Task: estimate the PET-OMAD-S (machine-learned potential) result for AlAsGaN [R3m] (-0.75% biaxial strain in the (0001) plane).
Answer: volume 16 Å³/atom